crystal, symmetry, system, theory, result
NbNi2Al, #123, on the lattice of NbPd2Al, r²SCAN+rVV10, "density of states within about 0.2 eV of the Fermi level 0.831 states/eV per atom; mean Fermi velocity 3.657 10⁵ m/s; Drude plasma energy (mean over directions) 5.377 eV; Drude plasma energy (in the basal plane) 5.767 eV; Drude plasma energy (along c) 4.499 eV; resistivity times mean free path, ρλ (mean over directions) 8.235 10⁻¹⁶ Ω m²"
ScGaO3, #12, -, DD-r²SCANH, calculated smallest direct gap 5.065 eV